Calculated properties

[SOGGA] tetragonal PdRbCsH4 (P-4n2) (remark: doubtful: it includes the strain energy of another functional's geometry): ΔH_f = -0.28 eV atom⁻¹
[mBJ] Ruddlesden-Popper ZrBa2O4: calculated E_g^dir = 4.208 eV
[HISS] monoclinic Zn4Au4MgLiBa2 (C2/m): density of electronic states g(E) within roughly 0.4 eV on either side of the Fermi level = 0.376 states/eV per atom
[r²SCAN+SOC] PtNiSi (P3m1), +1.2% uniaxial strain along [1-100]: density of electronic states g(E) within roughly 0.2 eV on either side of the Fermi level = 0.377 states/eV per atom, strain-induced change in total energy = 1.134 meV atom⁻¹, uniaxial stress (tension positive) = 2.275 GPa
[r²SCAN+SOC] orthorhombic AuPtIrMn (Pmmm) (remark: not the ground state): net spin moment = 1.12 μB per atom
[rVV10] Au2P2TeSe3 (P1): lowest optical phonon frequency at Γ (imaginary shown as negative) = 46.62 cm-1
[PBEsol] tetragonal HfVCN (I-4m2): C33 = 570.0 GPa, C44 = 153.4 GPa, Hill-averaged Poisson ratio = 0.220, speed of sound (longitudinal, polycrystalline) = 7.191 km s⁻¹, transverse sound velocity v_t of the polycrystalline aggregate = 4.310 km s⁻¹, elastic Debye temperature θ_D = 650.1 K
[rVV10] trigonal Pt2ZrSe4Te2 (P3m1): lowest optical phonon frequency at Γ (imaginary shown as negative) = 24.56 cm-1
[HSE06] hexagonal CsCl (P63/mmc): calculated E_g^dir = 6.118 eV; vs measured: CsCl (CsCl type, Pm-3m): band gap = 8.3 eV (mostly low-temperature values)
[vdW-DF2] rhombohedral PbCd3SeTe3 (R3m): ΔH_f = -0.43 eV atom⁻¹
[LDA] trigonal BiSrAsO6 (P312): static dielectric constant κ = 11.4
[HSE06] cubic NiRhP (F-43m), in the unit cell of CuNiP: density of electronic states g(E) within roughly 0.2 eV on either side of the Fermi level = 0.328 states/eV per atom, largest on-site spin moment = 0.000 μB
[PET-OMAD-S (machine-learned potential)] trigonal B2Al4P5As (P3m1): lowest optical phonon frequency at Γ (imaginary shown as negative) = 55.88 cm-1
[PBEsol] rhombohedral ScSbO3 (R3m), in the unit cell of InSbO3: calculated band gap = 3.38 eV
[r2SCAN] Cu4Ag (C2/m): density of electronic states g(E) within roughly 0.4 eV on either side of the Fermi level = 0.287 states/eV per atom, Γ-point frequency of the computational cell's topmost phonon branch = 243.9 cm-1
[r2SCAN] trigonal PbHf2Sr3O9 (P-3m1): calculated band gap = 3.80 eV